Calculated properties

When an O dangling bond (backed by three Hf) near the interface of amorphous HfO2 on monolayer WS2 (1.8 Å into the amorphous HfO2 from interface 1, total charge 0, reaction: O-H → bare O + H on a nearby anion) is calculated with r2SCAN+rVV10 + transition-state theory with a kT/h prefactor (remark: one path at one site in one model; not checked against measurements), the base-10 logarithm of the zero-point-corrected forward rate in s⁻¹ at 125 °C is 6.0, the base-10 logarithm of the zero-point-corrected forward rate in s⁻¹ at 400 °C is 9.0, the log10 of the ZPE-corrected reverse rate constant in s⁻¹ at 125 °C is 0.4 and the log10 of the ZPE-corrected reverse rate constant in s⁻¹ at 400 °C is 5.7.